Computed values

near-interface N_O plus H in an a-SiO2/a-InGaZnO4 stack (distance from interface 1 into the amorphous InGaZnO4: 6.5 Å) was studied in HISS (remark: one site in one model; the passivant doesn't stay bonded at the defect; includes a wider rearrangement of the stack; an unsure charge correction; the same calculation in HSE06 missed its lab check), where its (+6/+5) charge transition level above the VBM of amorphous InGaZnO4 equals 2.23 eV.
Within r²SCAN, an O vacancy with added NH near the interface of amorphous Al2O3 on amorphous InGaZnO4 (0.2 Å into the amorphous InGaZnO4 from interface 1) (remark: one site in one model; the glass itself may hold the carrier; the passivant doesn't stay bonded at the defect; the defect moves or rebonds away from this site; includes a wider rearrangement of the stack; an unsure charge correction; the same calculation in HSE06 missed its lab check) is found to have a (+5/+3) charge transition level above the VBM of amorphous InGaZnO4 of 0.83 eV and a (+3/0) charge transition level above the VBM of amorphous InGaZnO4 of 0.83 eV.
Within HISS, an O vacancy with 2 La occupying the place of 2 neighboring Hf in the interfacial region of amorphous HfO2 on amorphous InGaZnO4 (distance from interface 1 into the amorphous HfO2: 5.7 Å) (remark: one site in one model; a metastable level in HSE06; involves a charge at which the stack's own anions bond to each other; the same calculation in HSE06 missed its lab check) is found to have a (+2/+1) charge transition level above the VBM of amorphous InGaZnO4 of 2.94 eV.